HSE06 predicts that As substituting for Si (AsSi) (11-fold site) in Ni<sub>2</sub>Si (P-62m, no. 189) (site fraction 1/9) (remark: doubtful: the cell isn't fully relaxed) has an average DOS within approximately ±0.4 eV of the Fermi level of 0.152 states/eV per atom.
HISS predicts that the (110) face of Y<sub>2</sub>FeIrGa<sub>4</sub> (Amm2, no. 38) (slab thickness = 8.9 Å) (remark: not the ground state) has an average DOS within approximately ±0.2 eV of the Fermi level of 0.313 states/eV per atom, a spin polarization ratio near the Fermi energy of 11.78 % and a maximum site-projected spin moment of 3.070 μ_B.
PBEsol gives Fe<sub>3</sub>CoPt<sub>4</sub> (P4/mmm, no. 123) a c<sub>13</sub> of 175.8 GPa, a c<sub>33</sub> of 346.9 GPa, a c<sub>44</sub> of 133.2 GPa, a maximum site-projected spin moment of 2.889 μ_B, a Hill-averaged Poisson ratio of 0.295 and a longitudinal wave speed c<sub>L</sub> in a polycrystal of 4.975 km/s.
r2SCAN+SOC gives Si substituting for C (SiC) in MgHf<sub>2</sub>C (R3m, no. 160) (site fraction 1/7) an average DOS within approximately ±0.4 eV of the Fermi level of 0.575 states/eV per atom.
HSE12s predicts that Ag<sub>2</sub>Zn<sub>2</sub>Sn (P4/mbm, no. 127) has a computed band gap E<sub>g</sub> of 0.00 eV.
LDA predicts that neutral antisite B on the P sublattice (BP) (site 6 of 6) in InAl<sub>3</sub>B<sub>2</sub>P<sub>6</sub> (P1, no. 1) (24-site supercell, all Δμ = 0 relative to the elemental phases) (remark: doubtful: it includes the strain energy of another functional's geometry) has an E<sub>f</sub> of 2.28 eV.
HISS predicts that the (10-10) surface of K2UF6 (P-62m) (11.3 Å film) has a maximum site-projected spin moment of 1.692 μ_B.
PBEsol gives Cs2MgCl4 (I4/mmm) a K<sub>0</sub> of 21 GPa.
HSE06 predicts that Sb substituting for Ta (SbTa) (site 1 of 2) in Ta<sub>2</sub>WMoS<sub>8</sub> (P3m1, no. 156) (site fraction 1/6) has an average DOS within approximately ±0.4 eV of the Fermi level of 0.249 states/eV per atom.
PET-OMat-S (machine-learned potential) predicts that LaFeSn3 (I4mm) (remark: without LO-TO splitting) has a highest optical phonon frequency at Γ of 269 cm^-1.
PBEsol predicts that the (010) face of FeCo<sub>5</sub> (Cmmm, no. 65) (slab thickness = 10.5 Å) has a surface energy per unit area of 3.04 J/m^2.
r2SCAN+D3(BJ)-ATM gives Ti6CuGa2 (P-62m) an average DOS within approximately ±0.4 eV of the Fermi level of 1.034 states/eV per atom.
HSE06 predicts that the (110) face of VNiGe (P2<sub>1</sub>/m, no. 11) (slab thickness = 11.3 Å) has a computed band gap E<sub>g</sub> of 0.00 eV.
r2SCAN predicts that Sn substituting for Ru (SnRu) (site 4 of 4) in Ba<sub>2</sub>Ru<sub>7</sub>O<sub>18</sub> (P-1, no. 2) (site fraction 1/7) (remark: doubtful) has an a-axis lattice constant of 6.851 Å, a lattice parameter b of 7.189 Å, a c lattice constant of 7.571 Å, a mean dopant–neighbour distance over the 6 closest atoms of 2.064 Å and a per-atom volume change ΔV/V<sub>0</sub> of 2.304 %.
r2SCAN predicts that Ti substituting for Nb (TiNb) (site 3 of 3) in TaNb<sub>3</sub>P<sub>4</sub> (Cm, no. 8) (x_Ti = 11.1%) has an a-axis lattice constant of 11.90 Å, a lattice parameter b of 3.327 Å, a c lattice constant of 6.670 Å, a mean dopant–neighbour distance over the 6 closest atoms of 2.521 Å and a per-atom volume change ΔV/V<sub>0</sub> of -0.264 %.
r2SCAN+D3(BJ) gives a two-dimensional structure of HfVS<sub>2</sub>Se<sub>2</sub> (C2/m, no. 12) (1-layer-thick film) an average DOS within approximately ±0.2 eV of the Fermi level of 0.305 states/eV per atom, a spin polarization ratio near the Fermi energy of 75.32 % and a maximum site-projected spin moment of 1.416 μ_B.